Calculated properties

[ωB97X-D3(BJ)] gas-phase reaction Ru(C2H5)Cp(CO)2 + cyclo[OSiH2OSiH2OSiH2] → Ru(OSiH2OSiH2OSiH2CH2CH3)Cp(CO)2, second reactant: a molecular model of a siloxane ring of three Si; surface modeled: silica: Hirshfeld partial charge on Ru in the reaction product = 0.40 e, Hirshfeld charge of the reaction-site Si atom in the product = 0.40 e
[RPBE on r2SCAN geometries] NTi₂ (P4₂/mnm), Cu_N (remark: not checked against measurements): Cu impurity formation energy, referenced to bulk Cu and N₂ = 6.40 eV
[ωB97X-D3(BJ)] gaseous HNMe2⁺, doublet, cation of: dimethylamine: zero-point vibrational energy = 2.470 eV
[r2SCAN + T-matrix and Boltzmann transport] AlN, Pt_Al, 1×10²⁰ cm⁻³ defects in the -3 charge state, Pt displaced from the lattice site on relaxation, without phonon–carrier scattering (remark: this method missed its lab check on dopants that give free carriers): average phonon-defect scattering rate at 2 THz due to the mass difference only = 8.6 ns⁻¹, average phonon-defect scattering rate at 3 THz due to the mass difference only = 170 ns⁻¹, average phonon-defect scattering rate at 4 THz due to the mass difference only = 520 ns⁻¹, average phonon-defect scattering rate at 6 THz due to the mass difference only = 85 ns⁻¹, average phonon-defect scattering rate at 8 THz due to the mass difference only = 56 ns⁻¹, average phonon-defect scattering rate at 12 THz due to the mass difference only = 76 ns⁻¹
[TASK on r2SCAN geometries] Cl-doped SnO₂ (P42/mnm, 1.56% of O sites substituted, 8.6×10²⁰ cm⁻³), periodically arranged neutral dopants, cell fixed to the undoped r2SCAN one, site point group mm2, spin-orbit interaction omitted (remark: not checked against measurements; another form is close in energy, and other methods may prefer it): Fermi level position above the CBM (pristine host, same electron density, compensating jellium) = 1.040 eV
[HSE06 on r2SCAN geometries] indium gallium oxide (amorphous, 1 In per 1 Ga), O atom (bonded to 2 In and 1 Ga; to 2 In and 2 Ga without the defect; 3.89 Å from the defect) at interstitial H (charge -1; as H on metal; nearest metals Ga at 1.8 Å, In at 2.0 Å, In at 2.7 Å, In at 3.1 Å and In at 3.4 Å) (remark: such values missed their lab check; a learned potential made the glass; usually not the lowest form at this charge; includes a lasting rearrangement of the glass; the sign means little, as η is near 1): ¹⁷O quadrupolar coupling constant C_Q = -3.83 MHz
[transition-state theory on r2SCAN+rVV10] Si(001)-2×1, otherwise covered with H, at +1.5% in-plane strain, reaction Cl* + H* → HCl(g) (recombinative desorption; both atoms leave one Si atom) with both atoms from the first of two neighbouring top atoms that aren't dimerised (SiH-Cl and SiH-H), 2.44 nm² surface cell (remark: this method missed its lab check on barriers): decadic logarithm of the kinetic constant for passing over the barrier, k in s⁻¹, at 400 °C = -6.0, decadic logarithm of the kinetic constant for passing over the barrier, k in s⁻¹, at 600 °C = -1.4, decadic logarithm of the kinetic constant for passing over the barrier, k in s⁻¹, at 800 °C = 1.5, decadic logarithm of the kinetic constant for passing over the barrier, k in s⁻¹, at 1000 °C = 3.4
[r2SCAN+rVV10//rev-vdW-DF2] solid Ir(C8H8)(C5H5) (C8H8 has SMILES C1=CC=CC=CC=C1), molecular crystal, SG P21/c, 4 f.u./primitive cell, hypothetical packing modeled on the Co analog (remark: the same calculation in rev-vdW-DF2 missed its lab check on differences between like compounds): vibrationless sublimation energy Δ_subE at 0 K = 106.4 kJ mol⁻¹, enthalpy of sublimation at 298 K, estimated as the static sublimation energy minus 2RT = 101.4 kJ mol⁻¹
[ωB97X-D3(BJ)] the product complex of the gas-phase ligand exchange NiCp2 + AlCl3 → NiCpCl + AlCpCl2, triplet: S − S(separated reactants) at 298 K and 1 bar = -150.9 J/(mol K), Ni–Cl bond length (additional bond between the reactants) = 2.44 angstrom, Hirshfeld charge of the first reactant fragment = 0.16 e, excess of spin-up over spin-down electrons on the first reactant's atoms = 1.85
[HSE06 on r2SCAN geometries] amorphous In-Ga-Zn oxide (In:Ga:Zn = 2:3:1), O atom (bonded to 2 In, 1 Ga and 1 Zn; 3.59 Å from the defect) at interstitial H (charge -1; as a hydroxyl; nearest metals Ga at 2.3 Å, Ga at 2.4 Å, Ga at 2.5 Å, In at 2.5 Å and In at 2.8 Å) (remark: such values missed their lab check; a learned potential made the glass; it may ionize in a larger cell; metals trap two of the electrons, and in HSE06 such forms are almost never as stable as charge +1): ¹⁷O quadrupolar coupling constant C_Q = 3.06 MHz
[r2SCAN+rVV10] silicon-doped tetragonal Hf₀.₅Zr₀.₅O₂ (P42/nmc) with 3.12% of cation sites taken by Si and 3.12% of O sites empty without charge compensation, stress-free, Zr₁₆Hf₁₅SiO₆₂ SQS supercell, one configuration: CN_eff(O) = 3.2, average bond distance of O to its bonded neighbors = 2.111 angstrom
[PBE0-D3(BJ)/SMD//B3LYP-D4 with no outer waters] aqueous equilibrium [MoO3(OH)]⁻ + HF ⇌ [MoO3F(H2O)]⁻ (remark: not checked against measurements, and ωB97M-V/SMD's mean absolute error on binding constants is 8.1 log units): log10 equilibrium constant (25 °C) = 2.2